DFT results

Crystal; Space group; System; Functional; Remark; Result; lab value
S10 Ta3 V1; Pm; at 5 GPa; PBEsol; -; "density 5.100 g/cm³; mean distance to the nearest neighbour 2.220 Å; mean distance from the S site to its first shell of neighbours 2.338 Å"; -
Pb1 S1; P63mc; -; rev-vdW-DF2; -; "density 7.349 g/cm³; mean distance to the nearest neighbour 2.901 Å; lattice constant a 4.103 Å; lattice constant c 7.415 Å; shortest distance from Pb to another atom 2.901 Å"; Pb1 S1 (cubic, Fm-3m): density 7500 kg/m³ (299 K)
Mn2ZnO4; I41/a; -; PBEsol; not the ground state; "density 5.366 g/cm³; mean distance to the nearest neighbour 1.928 Å; lattice constant a 6.025 Å; lattice constant c 8.159 Å; mean distance from the Mn site to its 4 nearest neighbours 1.924 Å"; Mn2ZnO4 (hetaerolite, I41/amd): density 5.2 g/cm³
F1 Li2 Te2 Y1; Cmmm; -; PBEsol; -; "density 3.993 g/cm³; mean distance to the nearest neighbour 2.600 Å; lattice constant a 7.918 Å; lattice constant b 9.167 Å; lattice constant c 4.319 Å; mean distance from the Li site to its 6 nearest neighbours 2.992 Å"; -
BC8 Sn; -; -; LDA; -; "density 6.523 g/cm³; mean distance to the nearest neighbour 2.814 Å; lattice constant a 7.849 Å; mean distance from the Sn site to its 4 nearest neighbours 2.815 Å"; Sn (white, tetragonal, I41/amd): density 7.31 g/cm³ (298 K)
La1 Nb1 O4; P-4m2; -; PBE; -; "density 6.360 g/cm³; mean distance to the nearest neighbour 2.162 Å; lattice constant a 3.646 Å; lattice constant c 5.808 Å; mean distance from the La site to its 4 nearest neighbours 2.292 Å"; La1 Nb1 O4 (monoclinic, C2/c): density 5.906 g/cm³ (powder, X-ray density, XRD unit cell)
In1 Mg1 Ru1 Zr1; F-43m; -; PBEsol; -; "density 7.615 g/cm³; mean distance to the nearest neighbour 2.863 Å; lattice constant a 6.612 Å; mean distance from the In site to its 8 nearest neighbours 2.863 Å"; -
cubic K2PtBr6; -; -; r2SCAN; -; "density 4.484 g/cm³; mean distance to the nearest neighbour 2.747 Å; lattice constant a 10.37 Å; mean distance from the Pt site to its 6 nearest neighbours 2.484 Å"; density 4.66 g/cm³ (297 K), a = 10.27 Å (K2PtCl6 type, cubic, X-ray powder diffraction)
Co1 Pt1 Si2; P21; -; PBE; -; "density 10.03 g/cm³; mean distance to the nearest neighbour 2.365 Å; lattice constant a 4.587 Å; lattice constant b 4.676 Å; lattice constant c 4.791 Å; β of the conventional cell 91.48 °"; -
V2 W1; Fd-3m; -; PBE; -; "density 11.08 g/cm³; mean distance to the nearest neighbour 2.616 Å; lattice constant a 6.996 Å; mean distance from the W site to its 16 nearest neighbours 2.933 Å"; -
Pb2SnZrO6; P4/mmm; -; PBEsol; -; "density 8.614 g/cm³; mean distance to the nearest neighbour 2.211 Å; lattice constant a 4.124 Å; lattice constant c 8.163 Å; mean distance from the Zr site to its 6 nearest neighbours 2.064 Å"; -
Bi1 Lu1 Pt1; P42/mmc; -; PBEsol; -; "density 13.05 g/cm³; mean distance to the nearest neighbour 2.886 Å; lattice constant a 4.579 Å; lattice constant c 7.027 Å; mean distance from the Lu site to its 10 nearest neighbours 3.152 Å"; -
B4 Cd1 Li8 O12 Sr1; P2/m; -; PBE; -; "density 2.970 g/cm³; mean distance to the nearest neighbour 1.648 Å; lattice constant a 8.376 Å; lattice constant b 3.523 Å; lattice constant c 9.305 Å; β of the conventional cell 91.85 °"; -
AgGa2; R-3m; -; PBE; -; "density 7.491 g/cm³; mean distance to the nearest neighbour 2.842 Å; lattice constant a 3.078 Å; lattice constant c 20.05 Å; mean distance from the Ga site to its 12 nearest neighbours 2.962 Å"; -
face-centered cubic La; -; -; PBE; -; "density 6.305 g/cm³; mean distance to the nearest neighbour 3.726 Å; lattice constant a 5.270 Å; mean distance from the La site to its 12 nearest neighbours 3.726 Å"; density 6.15 g/cm³ (fcc, 293 K), a = 5.303 Å (β (fcc), above 310 °C)
Ag2 Br1 I1; Imma; -; PBE; -; "density 6.489 g/cm³; mean distance to the nearest neighbour 2.944 Å; lattice constant a 5.983 Å; lattice constant b 6.020 Å; lattice constant c 24.02 Å"; -